Computed values

* a-In–Ga–Zn–O with cation ratio In:Ga:Zn = 4:2:3, O atom (bonded to 2 In and 1 Zn; 3.24 Å from the defect) at an O vacancy (charge 0; the missing O was bonded to 1 In, 1 Ga and 1 Zn; nearest metals Ga at 1.6 Å, Zn at 1.7 Å, In at 2.3 Å, In at 3.0 Å and Zn at 3.1 Å): HSE06 on r2SCAN geometries (remark: such values missed their lab check; a learned potential made the glass) ¹⁷O QCC (C_Q) 5.89 MHz